Calculated properties

NaIn3As2S2 (space group P-4m2) by GGA-PBEsol → D_calc 4.397 g/cm^3, mean nearest-neighbour distance 2.577 angstrom, a 4.191 angstrom, unit cell dimension c 12.51 angstrom, ⟨dNN⟩ (Na site, 4-fold coordination) 2.737 angstrom
NbTiN2 (space group P4/mmm, No. 123), biaxial ε∥ = -0.8%, (001) plane by LDA → density of states within about 0.2 eV of the Fermi energy 0.468 states/eV per atom, mean Fermi speed 7.745 10⁵ m/s, mean in-plane normal stress in the tension-positive convention -6.759 GPa
Mo2TiHfO10 (space group P-1, No. 2) by r²SCAN → electron band mass 1.18 m_0
CaWO4 (space group I41/a), +6.75% shear strain between [110] and [001] by GGA-PBEsol → median energy of optical transitions 8.015 eV, E_strain 5.064 meV/atom, stress in shear 1.824 GPa